compound & symmetry & case & method & remark & substitution energy [eV] \\
\hline
La2AsSe & Pmmn & Ge substituting for As, 1 in 8 & r²SCAN+D3(BJ) & doubtful: it includes the strain energy of another functional's geometry & 1.58 \\